Simulation summary

formula & case & theory & remark & result \\
\hline
TiN(001)–amorphous HfO$_{2}$–TiN(001) junction with O added at an areal density of 5.2 nm⁻² & Ti atom (bonded to 5 N at 2.00 to 2.13 Å and 1 F at 2.17 Å; bonded to the added F; 4.1 Å into the electrode from the electrode's outer plane) at interstitial F (2.3 Å into the electrode from the electrode's outer plane) in a stack & PBEsol ΔSCF on r²SCAN geometries & atoms' shifts narrowly missed their lab check; one small model of the interface; the stack has a lower, rebuilt form; includes a wider rearrangement of the stack; atoms move off their sites; a lower structure may be missing & core-level Ti 2p binding-energy shift (relative to the same atom without the defect) -0.09 eV; initial-state part of the Ti 2p shift (relative to the same atom without the defect) -0.07 eV; final-state (screening) part of the Ti 2p shift (relative to the same atom without the defect) -0.02 eV \\
monoclinic HfO2(001) between Ti3AlC(001) electrodes & Ti atom (bonded to 2 C at 2.02 Å, 1 O at 2.05 Å and 2 Al at 2.83 to 2.91 Å; bonded to the added O; 2.2 Å into the electrode from the electrode's outer plane) at interstitial O (4.1 Å into the electrode from the electrode's outer plane) in a stack & LAK ΔSCF on r²SCAN geometries & atoms' shifts narrowly missed their lab check; one small model of the interface; the stack's own moments are left out & core-level Ti 2p binding-energy shift (relative to the same atom without the defect) 0.29 eV \\
rutile (titanium dioxide) & titanium-site aluminum ($\mathrm{Al_{Ti}}$), charge -1, atom: Ti with 6 O at 1.92 to 2.06 Å, 3.5 Å from the defect & PBEsol ΔSCF on r²SCAN geometries & such values missed their lab check, which had only other elements & core-level Ti 2p binding-energy shift (relative to the perfect crystal) -0.01 eV \\
orthorhombic Hf0.5Zr0.5O2 between TiN(111) electrodes with 5.6 more O per nm² & Ti atom (bonded to 3 N at 2.06 to 2.14 Å, 1 C at 2.08 Å and 2 O at 2.14 to 2.23 Å; bonded to the added C; in the electrode's outer plane that the polarization points towards) at interstitial C (1.4 Å outside the electrode's outer plane that the polarization points towards) in a stack & LAK ΔSCF on r²SCAN geometries & atoms' shifts narrowly missed their lab check; one small model of the interface; the oxide has a head-to-head domain wall; includes a wider rearrangement of the stack & core-level Ti 2p binding-energy shift (relative to the same atom without the defect) -0.06 eV \\